With r2SCAN ΔSCF, we obtain for an O atom (of a hydroxyl; neighbours Zn at 2.12 Å (which has 4 O), In at 2.24 Å (6 O), In at 2.26 Å (5 O); H at 1.006 Å; 1.01 Å from the defect) at interstitial H (charge -1; as a hydroxyl; nearest metals Zn at 2.6 Å, Zn at 2.6 Å, In at 2.6 Å, In at 2.8 Å and In at 2.8 Å) in amorphous 2:1:3 indium-gallium-zinc oxide (remark: a learned potential made the glass; it may ionize in a larger cell; metals trap two of the electrons, and in HSE06 such forms are almost never as stable as charge +1; includes a lasting rearrangement of the glass; without the cell's charged background, about 0.2 eV higher per unit of positive charge) an O 1s chemical shift in binding energy, referenced to the average of all O sites in the defect-free film of 0.66 eV. Calculations on an O atom (neighbours Ga at 1.84 Å (which has 4 O), Ga at 1.86 Å (4 O), Ga at 2.00 Å (4 O); 3.69 Å from the defect) at interstitial H (charge -1; as H on metal; nearest metals Ga at 1.7 Å, Zn at 1.8 Å, Ga at 2.7 Å, Ga at 3.1 Å and In at 3.2 Å) in amorphous In-Ga-Zn oxide (In:Ga:Zn = 2:3:1) with HSE06 ΔSCF on r2SCAN geometries (remark: not checked against measurements; a learned potential made the glass; usually not the lowest form at this charge; without the cell's charged background, about 0.2 eV higher per unit of positive charge) yield an O 1s chemical shift in binding energy, referenced to the average of all O sites in the defect-free film of 0.58 eV. With r2SCAN ΔSCF, we obtain for an O atom (neighbours In at 2.06 Å (which has 5 O), In at 2.10 Å (5 O), In at 2.17 Å (5 O); 2.94 Å from the defect) at interstitial H (charge -1; as H on metal; nearest metals In at 1.8 Å, In at 2.0 Å, Ga at 3.1 Å, Ga at 3.5 Å and Ga at 3.7 Å) in amorphous In-Ga oxide (In:Ga = 1:1) (remark: not checked against measurements; a learned potential made the glass; usually not the lowest form at this charge; without the cell's charged background, about 0.2 eV higher per unit of positive charge) an O 1s chemical shift in binding energy, referenced to the average of all O sites in the defect-free film of -0.24 eV. Calculations on an O atom (bonded to 1 Al at 1.83 Å and 2 Hf at 2.02 to 2.19 Å; bonded to the added Al; 1.9 Å into the monoclinic HfO2(010) from the electrode's outer plane) at Al on Ti's site (in the electrode's outer plane) in a stack of TiN(001)/m-HfO2(010)/TiN(001) stack with 7.5 extra O atoms per nm² with LAK ΔSCF on r2SCAN geometries (remark: atoms' shifts narrowly missed their lab check; one small model of the interface) yield a ΔBE (O 1s, same atom, with defect minus without) of 0.14 eV. With PBEsol ΔSCF on HSE06 geometries, we obtain for an O atom (bonded to 2 Si at 1.59 to 1.64 Å with an angle of 124°; 2.7 Å from the defect's centre; 2.2 Å into the amorphous SiO2 from the interface) at an O vacancy with added 2 F (charge 0; 0.5 Å into the amorphous HfO2 from the interface) in a stack of amorphous SiO2 with an amorphous HfO2 overlayer (remark: atoms' shifts narrowly missed their lab check; one small model of the interface; includes a wider rearrangement of the stack) a ΔBE (O 1s, same atom, with defect minus without) of 0.60 eV, a ΔEB^initial(O 1s) vs. the same atom without the defect of 0.49 eV and a final-state contribution to the O 1s core-level shift relative to the same atom without the defect of 0.11 eV. With HSE06 ΔSCF on r2SCAN+rVV10 geometries, we obtain for an O atom (bonded to C; O-C 1.15 Å) of intact adsorbed Mo(CO)6 on La2O3(0001) (hexagonal phase, clean surface) (adsorbed at a surface density of 0.83 × 10¹⁴ per cm²) (remark: its lab check passed, but had no case like this; the substrate's O line converged slowly; a bond of the surface opens; a little less sure, as it converged slowly) a binding energy offset of the oxygen 1s photoemission peak from the substrate's own peak of 4.34 eV. Calculations on an O atom (bonded to 3 Zn at 1.88 to 2.00 Å and 1 Sn at 2.24 Å; bonded to the added Sn; 6.1 Å into the amorphous InGaZn4O7 from the other interface) at Sn on Zn's site with added H (charge +1; 6.2 Å into the amorphous InGaZn4O7 from the interface) in a stack of amorphous InGaZn4O7 with an amorphous Al2O3 overlayer with PBEsol ΔSCF on HSE06 geometries (remark: atoms' shifts narrowly missed their lab check; one small model of the interface; includes a wider rearrangement of the stack) yield a ΔBE (O 1s, same atom, with defect minus without) of 0.21 eV, a ΔEB^initial(O 1s) vs. the same atom without the defect of 0.44 eV and a final-state contribution to the O 1s core-level shift relative to the same atom without the defect of -0.23 eV. Calculations on an O atom (neighbours Ga at 1.93 Å (which has 4 O), In at 2.04 Å (4 O), In at 2.20 Å (5 O), In at 2.50 Å (5 O); 2.03 Å from the defect) at an O vacancy (charge +2; the missing O was bonded to 1 In, 1 Ga and 1 Zn; nearest metals Ga at 2.1 Å, Zn at 2.1 Å, In at 2.2 Å, Ga at 3.1 Å and Ga at 3.3 Å) in amorphous 3:2:1 indium-gallium-zinc oxide with LAK ΔSCF on r2SCAN geometries (remark: not checked against measurements; a learned potential made the glass; without the cell's charged background, about 0.2 eV higher per unit of positive charge) yield an O 1s chemical shift in binding energy, referenced to the average of all O sites in the defect-free film of 1.06 eV.